Calculated properties

Formula, Symmetry, System, Method, Remark, Formation energy E_f [eV]
Ca3SnH2, Cmcm, "neutral Ca vacancy (4-fold site), 24-atom cell, from the pure elements", PET-OMat-S (machine-learned potential), -, 2.76
alpha-quartz germania, -, "neutral interstitial hydrogen atom, Ge-rich limit, 27-atom supercell", SevenNet-0+D3(BJ) (machine-learned potential), -, 0.37
CuAl7, C2/m, "neutral Al vacancy (site 4 of 4), 32-atom cell, Al-rich", PBEsol, -, 0.75
TaHf5CN5, P3m1, "neutral C interstitial, 36-atom cell, from the pure elements", PBEsol, doubtful, 3.92
VMoN2, P63/mmc, "neutral N vacancy, 32-atom cell, from the pure elements", r2SCAN, -, 2.58
InGa2AlO6, Cm, "neutral oxygen vacancy (next to 2 Ga), 30-atom supercell, referenced to the pure elements", MACE-MPA-0 (machine-learned potential), -, 4.36
AuCuAl4, I422, "neutral antisite copper on the gold sublattice, 24-atom supercell, referenced to the pure elements", PET-OMat-S (machine-learned potential), -, 0.22
TiHfCN, I-4m2, "neutral carbon vacancy (next to 4 Hf and 2 Ti), 32-atom supercell, referenced to the pure elements", r2SCAN, -, 2.21
Ge2SbGaTe5, P3m1, "neutral Ge-on-Sb antisite, 36-atom cell, from the pure elements", rev-vdW-DF2, -, 0.07
Al2Au, I4/mcm, "neutral aluminum vacancy, Au-rich limit, 24-atom supercell", r2SCAN, doubtful: it includes the strain energy of another functional's geometry, 0.47
InAlSb2, P-4m2, "neutral antisite aluminum on the antimony sublattice, 32-atom supercell, referenced to the pure elements", MACE-MPA-0 (machine-learned potential), -, 1.34
W4Ge3Si5, Amm2, "neutral silicon vacancy (next to 1 Ge, 4 Si and 5 W), 24-atom supercell, referenced to the pure elements", r2SCAN+rVV10, doubtful: it includes the strain energy of another functional's geometry, 2.70
HfZrSi2O8, I-4, "neutral oxygen vacancy (site 1 of 2), 24-atom supercell, referenced to the pure elements", MACE-MPA-0 (machine-learned potential), -, 5.79
α-Si3N4, P31c, "neutral Si vacancy (site 2 of 2), 28-atom cell, Si-rich", PBEsol, -, 11.99
ZnAl2SiO6, P-3m1, "neutral zinc vacancy, 40-atom supercell, referenced to the pure elements", PET-OMat-S (machine-learned potential), doubtful: it includes the strain energy of another functional's geometry, 5.17
Cd2SeS, P-4m2, "neutral cadmium vacancy (next to 4 Se), 24-atom supercell, referenced to the pure elements", MACE-MPA-0 (machine-learned potential), -, 2.88
SrPd5, P6/mmm, "neutral interstitial oxygen atom, Pd-rich limit, 36-atom supercell", vdW-DF-cx, doubtful: it includes the strain energy of another functional's geometry, -0.80
o-hafnia, Pca2_1, "neutral oxygen vacancy (4-fold site), Hf-rich limit, 24-atom supercell", PBEsol, -, 0.88
Bi2Sb2STe5, Cm, "neutral tellurium vacancy (site 1 of 5), 30-atom supercell, referenced to the pure elements", PET-MAD-S 1.6+D3(BJ) (machine-learned potential), -, 1.62
Hf4CNS2, P-3m1, "neutral nitrogen vacancy, 32-atom supercell, referenced to the pure elements", PBE, -, 2.97
ScInGa2O6, R3, "neutral scandium interstitial, 40-atom supercell, referenced to the pure elements", LDA, doubtful: it includes the strain energy of another functional's geometry, 0.64
gold (Au), -, "neutral interstitial hydrogen atom, 27-atom supercell, referenced to the pure elements", PET-OMat-S (machine-learned potential), -, 0.66
alpha-magnesium metal, -, "neutral magnesium interstitial, 36-atom supercell, referenced to the pure elements", EAM (force field), -, 2.33
TaNbN2, Amm2, "neutral antisite niobium on the tantalum sublattice, referenced to the elemental phases, 32 atoms per supercell, biaxial ε_∥ = +3% in (11-20)", PBEsol, doubtful: it includes the strain energy of another functional's geometry, -0.14